Calculated properties

Q: What does PBEsol give for CaPt2AlSn in P4/nmm (+1% uniaxial strain along [110])?
A: The D(E) averaged from about 0.2 eV below to about 0.2 eV above E_F is 0.555 states/eV per atom, the energy relative to the unstrained structure is 0.143 meV/atom and the σ_uniaxial (tensile > 0) is 0.272 GPa.

Q: What does r2SCAN give for trigonal RuTi2O6 in P312, No. 149 ((0001)-plane biaxial strain: +1.5%, cell clamped out of plane)?
A: The D(E) averaged from about 0.2 eV below to about 0.2 eV above E_F is 0.311 states/eV per atom, the spin polarization near the Fermi level is -99.94 %, the highest spin magnetic moment among all atomic sites is 1.386 Bohr magnetons, the energy relative to the unstrained structure is 7.552 meV/atom and the half-trace of the in-plane stress tensor (compression negative) is 8.052 GPa.